Calculated properties

Crystal; Case; Functional; Remark; Result
clean GaAs(110); "surface Ga atom (bonded to 3 As, and to O of the adsorbate; 0.5 Å below the adsorbate-free surface's top heavy atom; one of 2 alike) beside intact adsorbed Si(OEt)4, adsorbed at an areal density of 0.74/nm²"; PBEsol ΔSCF on r²SCAN+rVV10 geometries; its lab check passed, but had no case like this; Ga 2p3/2 CLS relative to the substrate component 0.24 eV
OH-covered β-Ga2O3(010) (terminal hydroxyl density 5.8 nm⁻², bridging hydroxyl density 5.8 nm⁻²); "surface Ga atom (bonded to 5 O, and to O of the adsorbate; 1.7 Å below the adsorbate-free surface's top heavy atom) beside the adsorbed product of the step O-Sn(NMe2)3* + H2O → O-Sn(NMe2)2(OH)* + HNMe2 (earlier: Sn(NMe2)4 binds at O-H and loses NMe2 as HNMe2), adsorbed at an areal density of 0.73/nm²"; PBEsol ΔSCF on r²SCAN+rVV10 geometries; "its lab check passed, but had no case like this; the product may have lower forms"; Ga 2p3/2 CLS relative to the substrate component -0.10 eV
OH-terminated amorphous InGaZnO4 (6.9 OH nm⁻²); "surface Ga atom (bonded to 4 O, and to N of the adsorbate; 1.0 Å below the adsorbate-free surface's top heavy atom) beside the adsorbed product of the step O-Hf(NMe2)3* + H2O → O-Hf(NMe2)2(OH)* + HNMe2 (earlier: Hf(NMe2)4 binds at O-H and loses NMe2 as HNMe2), adsorbed at an areal density of 0.86/nm²"; HSE06 ΔSCF on r²SCAN+rVV10 geometries; "its lab check passed, but had no case like this; one small patch, and a learned potential made the glass; the surface is metastable, as it has a lower form; the product may have lower forms"; Ga 2p3/2 CLS relative to the substrate component 0.12 eV
clean GaN(10-10); "surface Ga atom (bonded to 3 N, and to C of the adsorbate; 0.1 Å above the adsorbate-free surface's top heavy atom; one of 2 alike) beside reacted AlMe3 (split into CH3Al (on Ga and N) and 2 × CH3 (on Ga)), adsorbed at an areal density of 1.01/nm²"; r²SCAN ΔSCF on r²SCAN+rVV10 geometries; "its lab check passed, but had no case like this; other products may be lower"; "Ga 2p3/2 CLS relative to the substrate component 0.03 eV; initial-state Ga 2p3/2 chemical shift referenced to the substrate signal -0.06 eV; relaxation contribution to the Ga 2p3/2 chemical shift with respect to the substrate peak 0.09 eV"